Calculated properties

formula, case, method, remark, energy of the heaped or upright form less the flat-lying form [eV]
a 4-atom Cu cluster on bare α-MoO3(010), unreacted with the surface, DFT-PBEsol, the same calculation in r2SCAN+rVV10 missed its lab check; may include a change of the surface itself, -0.87
Au3 on θ-TaN(0001) terminated by a full NH layer in place of the next N, unreacted with the surface, r2SCAN+rVV10, this method missed its lab check; the program warned about an electronic state; the slab's magnetism may be an artefact; an idealized termination, 0.57
5-atom Cu cluster on CH3-covered Si(111) with full coverage of one CH3 on each top-layer Si atom, unreacted with the surface, r2SCAN+rVV10, "this method missed its lab check; may include a change of the surface itself; the program warned about an electronic state; the flat form may be barely stable, or a saddle", -0.27
a 6-atom Ir cluster on bare α-Al2O3(0001), unreacted with the surface, HSE06+D3(BJ)//r2SCAN+rVV10, the same calculation in r2SCAN+rVV10 missed its lab check; the program warned about an electronic state; the flat form isn't level, 0.03
supported Ti_6 cluster on bare TiN(100), unreacted with the surface, r2SCAN+rVV10, "this method missed its lab check; a larger cell may hold a lower, longer shape; its magnetic state differs between methods", 0.96
Au_3/α-cristobalite SiO2(101) with 4.9 single Si–OH groups per nm², unreacted with the surface, rev-vdW-DF2, the same calculation in r2SCAN+rVV10 missed its lab check; the flat form isn't level, -0.10
Ag_6/ML-MoS2 (ML = monolayer), unreacted with the surface, DFT-PBEsol, the same calculation in r2SCAN+rVV10 missed its lab check; the flat form isn't level, -0.33
W_6 on clean monoclinic HfO2(-111), unreacted with the surface, DFT-PBEsol, the same calculation in r2SCAN+rVV10 missed its lab check, -1.51
Sb_2/ML-WSe2 (ML = monolayer), unreacted with the surface, HSE06+D3(BJ)//r2SCAN+rVV10, the same calculation in r2SCAN+rVV10 missed its lab check, 0.16